First-principles data

C14 NbMn2 was studied in DFT (r2SCAN), where its largest spin moment within a sphere equals 2.98 μB and its best other order less best altermagnet equals -72 meV per magnetic atom. Within DFT (r2SCAN), BiCu2O2(PO4) [Pnma] is found to have an elastic constant (C11) of 141 GPa, an elastic constant (C12) of 65.2 GPa, an elastic constant (C13) of 69.6 GPa, an elastic constant (C22) of 285 GPa, an elastic constant (C23) of 81.1 GPa and an elastic constant (C33) of 167 GPa. Within r²SCAN shifted to the HSE06 gap, intermetallic Hf2Pt2InBi [I-42d] is found to have a refractive index at long wavelengths of 4.14, an electronic permittivity of 17.1, a refractive index at 589 nm of 5.46, a birefringence at long wavelengths of 0.033, a birefringence at 589 nm of 0.274 and an onset of direct absorption at 1 per μm of 1.50 eV. Within DFT (r2SCAN), Sc2Fe2C3 [C2/m] is found to have a resistivity times mean free path along worst axis of 78.0 ×10⁻¹⁶ Ω m².